At the RPBE level, an O dangling bond backed by a single Al near the interface of amorphous Al$_{2}$O$_{3}$ deposited on monolayer WSe$_{2}$ (1.1 Å into the amorphous Al2O3 from interface 2, total charge 0, reaction: O-H → bare O + H on a nearby anion) (remark: one path at one site in one model; not checked against measurements) shows an energy of the initial state relative to the neutral passivated site alone of 0.24 eV, an energy of the transition state relative to the neutral passivated site alone of 1.05 eV and an energy of the final state relative to the neutral passivated site alone of 0.94 eV.
According to DFT-PBEsol, the band of the rock of CH3 bonded to Si (mixed with the bend of OH bonded to Si; the highest in wavenumber of 3 such; 4 modes per cell) at the reacting site after the step O-H* + SiMe3(NMe2) → O-SiMe3* + HNMe2 on α-cristobalite SiO2(101) with 4.9 single silanols per nm² (1.6 nm² cell) (remark: such values missed their lab check in r2SCAN+rVV10; the product may have lower forms) has a harmonic band position averaged over modes with intensities as weights of 849 1/cm.
At the DFT-r2SCAN level, Y–Gd co-doped polar o-phase HfO$_{2}$ (Pca2_1) with Y on 6.25% and Gd on 6.25% of cation sites, compensated by vacancies on 3.12% of O sites (no applied stress, one quasirandom Hf$_{28}$Y$_{2}$Gd$_{2}$O$_{62}$ supercell, single-domain homogeneous reversal, Pbcm-mediated, O crossing from one side of the cation planes to the other) (remark: not checked against measurements) shows a ΔE$_{sw}$ (switching barrier) of 190.1 meV per formula unit, a ΔE between final and initial polarization states, E$_{final}$ − E$_{initial}$, with dopants kept on their original sites of 23.9 meV per formula unit and a half of the polarisation reversal 2P_s along the c-axis of 70.1 μC/cm2.
At the TASK on r2SCAN geometries level, ZnO (P63mc) with Sc on 1.39% of the Zn sites (5.9×10²⁰ cm⁻³) (periodic array of neutral dopants, at the undoped r2SCAN lattice, no spin-orbit coupling) (remark: the same calculation in HSE06 missed its lab check) shows a shift of the absorption onset to higher energy on filling the rigid bands of the undoped host with as many electrons of 0.882 eV, a rigid-band conductivity effective mass of the pure host at the same free-electron density of 0.398 m_e and a bare plasma frequency ω$_{p}$ of the pristine host under rigid-band n-type doping to the same carrier density of 1.43 eV.
At the rev-vdW-DF2 level, F(ads) on the (Si,Ti)-terminated (0001) face of Ti$_{5}$Si$_{3}$ (adsorbate density 10.4 F nm⁻² (5/cell), lowest-energy position of the weakest-bound atom, remaining adsorbates on the surface) (remark: metastable, as a structure with one of the layer's atoms under the surface lies lower) shows a Δz of F from the topmost clean-surface atoms (positive outward) of 1.59 Å, a F–Si nearest-neighbour distance of 1.70 Å, a nearest-neighbor F–F distance between this atom and the rest of the layer of 2.44 Å and a F Bader charge of -0.82 e.
At the r2SCAN+rVV10 level, Mg_4 cluster on the clean GaN(10$\bar{1}$0) surface (lowest-energy structure lying parallel to the surface) shows a r$_{min}$(Mg-Mg) within the cluster of 3.17 Å, a shortest adsorbate–N(surface) distance of 2.02 Å, a net Bader charge of the cluster of 3.48 e, a total Hirshfeld spin moment of the cluster of 0.0 Bohr magnetons and an adhesion energy relative to the free cluster frozen in its supported geometry (positive = bound) of 7.10 eV.
According to DFT-r2SCAN, a single N atom inserted into amorphous Ta$_{50}$N$_{32}$O$_{18}$ (arithmetic mean over the sampled cells, lowest-energy position) (remark: a most stable site has a host atom moved to another place, and a lower one may have been missed; a learned potential made the glass) has a shortest N–host distance of 2.05 Å and a nitrogen coordination number of 4.3.
According to r2SCAN-D4//ωB97X-D3(BJ), the gas-phase ion-pair formation e⁻ + AsH2(hmds) → AsH2⁻ + hmds⁺ (rearranged) + e⁻ (hmds: bis(trimethylsilyl)amido) (remark: not checked against measurements) has a thermodynamic threshold energy at 0 K of 7.25 eV.
According to rev-vdW-DF2, the reaction Ni(Cp)* → Ni(cyclo[CCHCHCHCH])* + H* on Al-terminated Ni2Al3(10-11) (remark: this method missed its lab check) has an E$_{TS}$ − E$_{IS}$, with the adsorbed reactant as initial state of 1.57 eV.
At the HSE06 ΔSCF on r2SCAN geometries level, an O atom (neighbours Zn at 2.01 Å (which has 4 O), In at 2.12 Å (5 O), In at 2.15 Å (5 O), In at 2.18 Å (5 O)) in amorphous oxide with a metal composition of In:Ga:Zn = 3:1:1 (quenched, defect-free, sample ID 6) (remark: not checked against measurements; a learned potential made the glass) shows an oxygen 1s core-level binding energy minus its mean value in the film without defects of 0.33 eV.
According to DFT-r2SCAN, a Ga atom (bonded to 4 O; 2.50 Å from the defect) at an O vacancy (charge +2; the missing O was bonded to 3 Ga; nearest metals Ga at 2.0 Å, Ga at 2.5 Å, Ga at 3.1 Å, Ga at 3.5 Å and Ga at 3.5 Å) in gallium zinc oxide (amorphous, 2 Ga per 1 Zn) (remark: such values missed their lab check; a learned potential made the glass) has a ⁷¹Ga quadrupole coupling C_Q (eQV_zz/h) of 16.9 MHz and an asymmetry parameter η of the electric field gradient tensor of 0.76.
At the DFT-HSE06 level, N-vacancy defect near the interface between HfO$_{2}$ and GaN(0001) (6.2 Å inside GaN from its N-polar (000$\bar{1}$) interface with HfO$_{2}$ (interface 2), bonded to 4 Ga) (remark: one site in one model; this method missed its lab check) shows a vertical trap level above E$_{V}$ of GaN, charge state +1 → 0 of 3.79 eV, an E(q = 0, geometry of q = +1) − E(q = 0, relaxed geometry) of 0.70 eV, a vertical trap level above E$_{V}$ of GaN, charge state 0 → +1 of 2.24 eV, an E(q = +1, geometry of q = 0) − E(q = +1, relaxed geometry) of 0.85 eV and a total mass-weighted displacement, +1/0 of 3.7 amu^½ Å.
According to RPBE//rev-vdW-DF2, CH$_{3}$CH$_{2}$I* → CH$_{2}$CH$_{2}$I* + H* on Mo(110) already carrying 5.3 × 10¹⁴ Br adatoms/cm² (1.12 nm² of surface per periodic cell) (remark: not checked against measurements; the layer rearranges into a higher form than its reference, and a lower one may exist; an adsorbed state may be short-lived) has a ΔE$_{rxn}$ (species adsorbed separately) of 0.61 eV.
According to DFT-HSE06, a near-interface Ge dangling bond with two Si and one Ge back-bonds at SiO$_{2}$ on strain-relaxed Si$_{0.75}$Ge$_{0.25}$(001) (0.9 Å into the Si0.75Ge0.25 from interface 1, total charge +1, reaction: Ge-H → bare Ge + H in a nearby bond) (remark: one path at one site in one model; this method missed its lab check) has an E_‡ relative to the neutral passivated site and a separate hole at the Si$_{0.75}$Ge$_{0.25}$ VBM of 2.42 eV.
At the RPBE level, a lone Al adatom on 1.5% biaxially compressed Ir(111) (remark: the same calculation in r2SCAN+rVV10 missed its lab check on metal adatoms) shows an adsorption energy relative to the free atom (negative = bound) of -3.821 eV.
At the r2SCAN molecular dynamics level, the recoil ejection of CuBr from the surface of initially clean Cu(111) surface with Br at a coverage of 6.1 × 10¹⁴ cm⁻² (CuBr kicked as a unit along the outward surface normal, shared ligands included, bound by 9 Cu-Cu and 2 Br-Cu bonds, Cu 2.03 Å below the topmost atom, 0.66 nm² supercell, T = 0 K, one 6.232 eV recoil trajectory) shows a magnetisation integrated within the CuBr group's atomic spheres at t = 20.69 fs of 0.00 Bohr magnetons, a magnetisation integrated within the CuBr group's atomic spheres at t = 36.86 fs of 0.00 Bohr magnetons, a magnetisation integrated within the CuBr group's atomic spheres at t = 59.95 fs of 0.00 Bohr magnetons, a magnetisation integrated within the CuBr group's atomic spheres at t = 81.25 fs of 0.00 Bohr magnetons, a magnetisation integrated within the CuBr group's atomic spheres at t = 106.4 fs of 0.00 Bohr magnetons and a magnetisation integrated within the CuBr group's atomic spheres at t = 131.56 fs of 0.00 Bohr magnetons.
According to r2SCAN+rVV10, the reaction Sc* + 3 F* + 2 Hdmae(g) → Sc vacancy + ScF(dmae)2(g) + 2 HF(g) (dmae = 2-dimethylaminoethoxide) at a top Sc atom (originally bonded to 5 F) on ScF3(100) at its fivefold site (1.62 nm² cell) (remark: this method missed its lab check on which materials etch; includes a rearrangement of the surface; the vacancy's form may be peculiar to r2SCAN+rVV10) has an energy of the overall reaction per atom removed of 4.79 eV.
According to r2SCAN+rVV10, the reaction O-H* + Si2Cl6 → O-Si(SiCl3)Cl2* + HCl (first ligand exchange; SiCl3 = trichlorosilyl) on hydroxylated cubic bixbyite In$_{2}$O$_{3}$(111) with 3.4 bridging OH groups per nm² (cell cross-section 1.78 nm² parallel to the surface) (remark: not checked against measurements; a more strongly bound state lies off this path) has a reactant adsorption energy (negative if bound) of -1.60 eV.
At the DFT-r2SCAN level, Ag migration by the vacancy mechanism in MoP in P-6m2 (on Mo's site, paired with a vacancy of Mo) (remark: a structure wasn't relaxed in its final electronic state) shows a Q$_{B}$(Ag, TS) from Bader charge analysis of 0.24 e, a magnetic moment of Ag at the transition state of 0 Bohr magnetons, a V$_{rel}$ (saddle point) of 10.7 Å3, a d$_{min}$(Ag-P) at the TS of 2.54 Å and a d$_{min}$(Ag-Mo) at the TS of 3.19 Å.
At the optB86b-vdW level, a bilayer of GaSe-type Ga2SSe (Se-Ga-Ga-S from the bottom) on ZrS2 in AbC BccB stacking (anion positions in capital letters, lowest plane first, strained to remove the lattice mismatch) (remark: not checked against measurements; sensitive to the choice of valence shells) shows an energy relative to AbC AbbA stacking of 16.10 meV per unit cell and a perpendicular distance between facing atomic planes of neighbouring layers of 3.149 Å.
At the r2SCAN on r2SCAN+rVV10 geometries level, a Mo atom (bonded to 6 C, and to 2 Cu of the surface) of intact adsorbed Mo(CO)6 on bare Cu2O(111) (coverage 0.81 per nm²) (remark: another termination may be more stable; the surface is metastable, as it has a lower form; partly dissociated, with a bond stretched by over 18%; includes a rearrangement of the slab; a bond of the surface opens) shows a Bader effective charge of molybdenum in the ground state of 1.34 e.
At the r2SCAN ΔSCF on HSE06 geometries level, a Ga atom (bonded to 3 N at 1.96 to 1.97 Å and 1 Ga at 2.85 Å; 1.9 Å from the defect's centre; 3.7 Å into the GaN from the interface) at an N vacancy (charge 0; spin moment 1 μB; 4.4 Å into the GaN from the interface) in a stack of SiO$_{2}$ layer on the (1$\bar{1}$00) surface of GaN (remark: atoms' shifts narrowly missed their lab check; one small model of the interface; the mean of any spin-split line) shows a XPS binding-energy shift of Ga 2p from the same atom's defect-free value of -0.24 eV.
At the ωB97M-V//r2SCAN+rVV10 level, the reaction Cr(CO)6 → Cr(CO)5* + CO (neutral ligand's displacement) on hydroxylated monoclinic HfO$_{2}$($\bar{1}$11) with 2.3×10¹⁴ cm⁻² terminal and 2.3×10¹⁴ cm⁻² bridging OH groups (cell cross-section 1.31 nm² parallel to the surface) (remark: not checked against measurements; the barrier may be largely the molecule's release from another site) shows a ΔE$_{TS}$ with reactants at infinite separation as reference of 0.53 eV and a backward barrier from the adsorbed products of 1.15 eV.
At the HSE06-D3(BJ) on r2SCAN+rVV10 geometries level, one H2 molecule on free-standing graphene with a four-atom hole (one C and its three neighbours) (remark: r2SCAN+rVV10 missed its lab check on the few such cases measured; partly strain, at r2SCAN+rVV10's lattice constant) shows an energy at the top of the permeation barrier, measured from the gas-phase level of 1.05 eV and a penetration barrier relative to the physisorption minimum of 1.11 eV.